When perovskite rubidium cobalt trifluoride is calculated with LDA (remark: the same as without the splitting, since it is a metal in LDA), the highest phonon frequency as q → 0 including the nonanalytic term is 429 cm-1.

When rutile ruthenia is calculated with optB86b-vdW (remark: the same as without the splitting, since it is a metal in optB86b-vdW), the highest phonon frequency as q → 0 including the nonanalytic term is 704 cm-1.

When calomel (mercury monochloride) is calculated with r2SCANh, the highest phonon frequency as q → 0 including the nonanalytic term is 289 cm-1.

When HT-lithium cobalt dioxide is calculated with PBEsol, harmonic, on the crystal relaxed again in that, the highest phonon frequency as q → 0 including the nonanalytic term is 624 cm-1.

We ran revPBE+D3 on scheelite-type calcium molybdenum oxide and found that its highest phonon frequency as q → 0 including the nonanalytic term is 892 cm-1.

When Ruddlesden-Popper distrontium titanate is calculated with r2SCAN+D3, the highest phonon frequency as q → 0 including the nonanalytic term is 740 cm-1.

We ran revPBE+D3 on cubic barium difluoride and found that its highest phonon frequency as q → 0 including the nonanalytic term is 324 cm-1 and its LO phonon frequency at Γ is 324 cm-1. When it is measured, the zone-centre LO phonon is 338 cm⁻¹.

We ran HSE06 on rock-salt sodium fluoride (space group No. 225) and found that its highest phonon frequency as q → 0 including the nonanalytic term is 410 cm-1 and its LO phonon frequency at Γ is 410 cm-1. In experiments on NaF (Fm-3m), the zone-centre LO phonon is 418 cm⁻¹ (cubic).